{"compound": "(010) Li₂O₂Pd surface", "space_group": "Immm, #71", "system": "7.6 Å thick layer", "method": "AM05", "electron affinity [eV]": 3.34}
{"compound": "Al₁₀MoTi", "space_group": "R3̄, #148", "system": "Sn dopant on an Al site (next to 9 Al and 3 Ti), site fraction 1/40", "method": "BLYP", "remark": "doubtful: it includes the strain energy of another functional's geometry", "substitution energy [eV]": 1.17}
{"compound": "C₂Na₂Pd", "space_group": "P3̄m1, #164", "system": "P dopant on a C site, site fraction 1/12", "method": "DFT-PBEsol", "remark": "doubtful", "substitution energy [eV]": 0.49}
{"compound": "(112̄0) ClCuGaP surface", "space_group": "R3m, #160", "system": "3.9 Å thick layer", "method": "RPBE", "remark": "doubtful: it includes the strain energy of another functional's geometry", "surface energy [J/m²]": 0.20}
{"compound": "Cu₅Zn₂", "space_group": "C2/m, #12", "method": "PET-OMat-S (machine-learned potential)", "remark": "without LO-TO splitting", "highest zone-center phonon [cm⁻¹]": 218}
{"compound": "GaInO₃", "space_group": "R3̄, #148", "system": "Cl dopant on an O site, site fraction 1/24", "method": "DFT-PBE", "lattice constant a [Å]": 5.378, "lattice constant c [Å]": 14.55, "mean distance from the doped site to its 4 nearest neighbours [Å]": 2.463, "change in volume per atom [%]": 4.137}
{"compound": "LiH2N", "space_group": "C2", "system": "S substituting for N, 1 in 8", "method": "DFT (r2SCAN)", "calculated gap between filled and empty levels [eV]": 1.552}
{"compound": "(110) AlInN₂ surface", "space_group": "P4/mmm, #123", "system": "4.4 Å thick layer", "method": "DFT-PBEsol", "electron affinity [eV]": 3.65}
{"compound": "Ni2CuSn", "space_group": "Ama2", "method": "PET-OMat-S (machine-learned potential)", "formation energy [eV per atom]": -0.12}
{"compound": "MoS₃SeTa", "space_group": "P3m1, #156", "system": "I dopant on a S site (site 1 of 3), site fraction 1/12", "method": "r²SCAN+D3(BJ)", "density of states within about 0.4 eV of the Fermi level [states/eV per atom]": 0.223}
{"compound": "BaHg", "space_group": "Pm-3m", "system": "Zn substituting for Hg, 1 in 16", "method": "DFT-PBE", "lattice constant a [Å]": 4.203, "mean distance from the doped site to its 8 nearest neighbours [Å]": 3.619, "change in volume per atom [%]": -0.442}
{"compound": "CdHgTe2", "space_group": "P3m1", "system": "(11-20) surface, 9.2 Å film", "method": "DFT-PBEsol", "electron affinity [eV]": 4.05}